According to RPBE on rescaled r2SCAN geometries, the C(i) defect in nickel disilicide (NiSi2) in No. 225 (most favorable C site, 3 Si + 1 Ni coordination, μ_C = μ(diamond)) (remark: not checked against measurements) has an energy of solution ΔE_sol (ZPE not included) of 3.18 eV.
According to RPBE on r2SCAN geometries, the Sn(Ni) defect in dinickel silicide (Ni2Si) in No. 62 (lowest of the nonequivalent sites, elemental-reference or zero-vacancy-energy bounds for the rich limits, equilibrium with other compounds disregarded) (remark: not checked against measurements) has a heat of solution of bulk tin at the Ni-rich limit of 3.35 eV and a heat of solution of bulk tin at the Si-rich limit of 2.58 eV.